formula & symmetry & system & functional & remark & result & observed \\
\hline
rhombohedral Co$_{2}$LaGe & No. 166 & (11-20) slab, 6.1 Å film & r2SCAN & - & electronic density of states near the Fermi level (within about 0.2 eV) 0.836 states/eV per atom & - \\
hexagonal WTaTe$_{4}$ & No. 187 & - & rev-vdW-DF2 & - & unit-cell parameter a 3.605 Å; c 13.96 Å & - \\
B20 NiSi & - & - & r2SCAN & - & formation energy from the elements -0.37 eV per atom & NiSi (Pnma): formation enthalpy -89.6 kJ/mol (298 K) \\
rhombohedral BiSbSe$_{2}$Te & No. 160 & sheet, 1 layer & HSE06@PBE & doubtful & electron affinity χ 4.10 eV & - \\